Computed values

Within HSE06 on r²SCAN+rVV10 geometries, a monolayer of SnTe isostructural with SnS (with +2% strain applied along armchair at constant zigzag lattice parameter, initialized polar and then relaxed) (remark: not checked against measurements) is found to have a 2D in-plane polarisation of 263 pC/m and a cation effective charge over the full polar displacement of 6.0 e.

Within PBEsol, beryllium interstitial migration in diamond (carbon) (path: the lowest for long-range travel, charge +2) is found to have a migration barrier Em of 1.39 eV.